With r2SCAN+rVV10, we obtain for the reaction Si-CH3 + H2 → Si-H + CH4 of one molecule with one Si-CH3 bond in methyl-terminated OSG (SiCOH) with Me/Si ≈ 0.67 (Si27C18O45H54 cell) (single representative site, Si-C length 1.83 Å, attacked Si coordination 3 O + 1 C, leaving C coordination 3 H + 1 Si, angles at C of 109, 111 and 112 deg to the bond, intact molecule beside it) (remark: the glass is a bond-switching model) a distance between the attacked Si and the leaving C of 1.83 Å, a distance from the molecule-derived attacking H to the attacked Si site of 5.96 Å, a H–H separation between the attacking and transferring atoms of the molecule of 0.74 Å and a distance between the leaving C and the transferred H of 5.06 Å.
Calculations on the reaction Si-C + NH3 → Si-NH2 + H-C of one molecule with one Si-C bond in Si36N22C28H54 model of a-SiCN:H at 39 at% H (product of attack on Si (linked to 1 N, 3 C) with C leaving (linked to 1 H, 3 Si, at 104°/110°/121° to the bond), for one representative linkage of 1.9 Å) with r2SCAN+rVV10 (remark: the glass is a bond-switching model) yield a distance between the attacked Si and the leaving C of 2.78 Å, a separation between the Si under attack and the incoming molecule's N of 1.73 Å, a distance between the attacking molecule's nitrogen and the transferring hydrogen of 2.63 Å and a distance between the leaving C and the transferred H of 1.10 Å.